Computed values

1. a-SiO2 surface at a coverage of 4.1 OH/nm², band of the rock of CH3 bonded to Si (the highest in wavenumber of 3 such; 2 modes per cell) at the reacting site after the step O-H* + SiMe3(NEt2) → O-SiMe2(NEt2)* + CH4, lateral cell size 1.5 nm²: PBEsol (remark: not checked against measurements; one small patch, and a learned potential made the glass; the product may have lower forms; rough, from few k-points) total in-plane IR intensity per cell (both components added) 160 km/mol